Calculated properties

formula	system	theory	remark	valence band maximum below the vacuum level [eV]
W2Ta2Se3STe4	ultrathin sheet	GGA-PBEsol	-	5.0
LaCl3	ultrathin sheet	HSE	-	9.2
Mo3WSSe7	ultrathin sheet, -1% in-plane biaxial strain	HSE06@PBE	doubtful	5.5
Zn2NBr	ultrathin sheet	PW91	doubtful	4.3
YInTe2Cl2	sheet, +1.2% biaxial strain in its plane	HSE	doubtful	6.3
GeSc2Te4	ultrathin sheet	GGA-PBEsol	-	5.3
ordered Sn0.5Ge0.5Se2	ultrathin sheet	GGA-PBEsol	-	5.7
Hg3AsSe4I	ultrathin sheet, +2% in-plane biaxial strain	HSE06@PBE	doubtful	6.3